DFT results

With PBEsol on r2SCAN geometries, we obtain for palladium diffusion via vacancies in TiTaN<sub>2</sub> (No. 141) (ordered alloy, substitutional on the N site, paired with a N vacancy) (remark: not checked against measurements; activation energies built on it missed their lab check) a migration energy along [010] of 2.98 eV, an upper bound on the 3D migration barrier of 3.05 eV and a peak energy of the highest impurity–vacancy exchange step, measured from the most strongly bound impurity–vacancy pair of 1.78 eV.
With PBEsol, we obtain for diffusion of H_i along the (11-21) twin interface in TaN (WC type) (remark: not checked against measurements) a migration barrier along [1-100] of 0.77 eV, a migration barrier along [11-2-6] of 0.77 eV, a minimum migration barrier over directions, relative to the bulk value of -0.90 eV and a migration barrier in the easiest direction minus the bulk's, plus the segregation energy of -1.04 eV.